{"compound": "RbMn2Cl2F5", "space_group": "I4/mmm", "method": "r²SCAN", "calculated band gap [eV]": 0.0}
{"compound": "triclinic Mn2FeTiO6", "space_group": "P1", "method": "r2SCAN+U", "calculated band gap [eV]": 0.4}
{"compound": "trigonal Si7C4N4", "space_group": "P3m1", "method": "HSE", "calculated band gap [eV]": 4.5}
{"compound": "hexagonal NaBeSb", "space_group": "P6_3/mmc", "method": "DD-RSH-CAM with spin-orbit coupling", "calculated band gap [eV]": 1.4}
{"compound": "cubic LiBC4N4", "space_group": "P-43m", "method": "HSE", "calculated band gap [eV]": 8.1}
{"compound": "BaHgGe", "space_group": "P63/mmc", "method": "r²SCAN", "calculated band gap [eV]": 0.0}
{"compound": "KMoF4", "space_group": "P4/mbm", "method": "HSE", "calculated band gap [eV]": 3.6}
{"compound": "TaMnCo2B6", "space_group": "Amm2", "method": "r²SCAN", "calculated band gap [eV]": 0.0}
{"compound": "CsLa2CuSe6", "space_group": "C2/m", "method": "HSE", "calculated band gap [eV]": 1.4}
{"compound": "TaNbP2", "space_group": "Imm2", "method": "r²SCAN", "calculated band gap [eV]": 0.0}
{"compound": "rhombohedral Cr2SbO3(BO3)", "space_group": "R3", "method": "r²SCAN", "calculated band gap [eV]": 2.8}
{"compound": "GdAu4In", "space_group": "F-43m", "method": "r²SCAN", "calculated band gap [eV]": 0.0}
{"compound": "orthorhombic Cs3VSe4", "space_group": "Pnma", "method": "r2SCAN+rVV10", "calculated band gap [eV]": 1.7}
{"compound": "tetragonal GaSbO4", "space_group": "I4_1md", "method": "HSE", "calculated band gap [eV]": 2.9}
{"compound": "tulameenite (FePt2Cu)", "method": "r2SCAN+rVV10", "calculated band gap [eV]": 0.0}
{"compound": "orthorhombic GaI3", "space_group": "Cmcm", "method": "HSE", "calculated band gap [eV]": 3.4}